ZrGa2Al (100) in I-4m2, tetragonal (5.8 Å slab) was studied in DFT-r2SCAN, where its calculated energy band gap equals 0.00 eV.
A sheet of CoSb2F12 in P-1 (1 layer) was studied in DFT-HSE06, where its calculated energy band gap equals 4.71 eV.